Ce2 O1 S3 (Pn-3m, cubic) was studied in HSE06, where its volume per atom equals 21 Å³ per atom.
Within HSE06, the (101) surface of Am1 Cl1 O1 (P4/nmm, tetragonal) (thickness t = 13.6 Å) is found to have a magnetic moment of 2.0 μ_B/atom.
Within r2SCAN, V(Mg)^0 (next to 12 Mg) in Ga1 Mg14 Sn1 (P-6m2, hexagonal) (calculated in a cell of 32 atoms) is found to have an electronic DOS in a window of about ±0.4 eV centered on the Fermi energy of 0.399 states/eV per atom.
Within HSE06, Pb(Ta) in N5 Ta4 (I4/m, tetragonal) (1 of 16 replaced) (remark: doubtful: it includes the strain energy of another functional's geometry) is found to have a substitution energy E_sub of 7.9 eV.
Within LDA, the (110) surface of Sn1 Te3 (P4/mmm, tetragonal) (thickness t = 15.7 Å) (remark: doubtful) is found to have an electronic DOS in a window of about ±0.2 eV centered on the Fermi energy of 0.352 states/eV per atom.
Within r2SCAN+rVV10, Ag(Rb)^0 in Ag1 Cl6 Co1 Rb2 (Fm-3m, cubic) (40-atom host supercell, chemical potentials taken from the elemental phases) is found to have an energy of formation of 4.3 eV.
Within HSE06, La1 Ni1 O3 (R-3c, rhombohedral) is found to have a largest local spin magnetic moment μ_spin of 1.210 Bohr magnetons.
The (010) surface of Gd1 O2 (C2/m, monoclinic) (thickness t = 5.8 Å) was studied in r2SCAN, where its CBM depth below vacuum equals 1.3 eV.